| Compound | Symmetry | Method | Excess enthalpy over a mechanical mixture of Cmmm Ni₅Sn and Cmmm Ni₅Si [meV atom⁻¹] | Polycrystalline Poisson's ratio ν (Hill average) | Longitudinal acoustic velocity (polycrystalline average) [km s⁻¹] | Transverse elastic wave velocity in the polycrystal [km s⁻¹] | Debye temperature (elastic) [K] |
|---|---|---|---|---|---|---|---|
| monoclinic ordered Ni₅Sn₀.₅Si₀.₅ | C2/m | GGA-PBEsol | 23.45 | 0.345 | 5.865 | 2.853 | 428.2 |